- thermal ALD of Co on Co(0001) from CoCp2, then H2O, doses: 10 Pa for 2 s then 100 Pa for 10 s, with 5 s purges: a mean-field microkinetic model on optB88-vdW//rev-vdW-DF2 (worse than guessing on published processes) (remark: this model missed its lab check; the model has no sink for the precursor's carbon, so any that stays limits growth; self-limited growth) net growth per cycle (GPC) of Co at 400 °C 2.1 atoms/nm²